formula  symmetry  theory  result
NbZn2Tl  P4/mmm  MS-B86bl  volume 17.2 Å³ per atom
Hf3TaCu4  P4/mmm  DFT (PBEsol)  formation energy -0.02 eV per atom
Mg5S4Te  I-4  DFT-LDA  computed smallest direct gap 2.877 eV
NaMgAsO4  I-4  DFT (PBEsol)  lattice constant a 5.269 Å; lattice constant c 7.735 Å; density 2.880 g/cm³; mean distance to the nearest neighbour 1.837 Å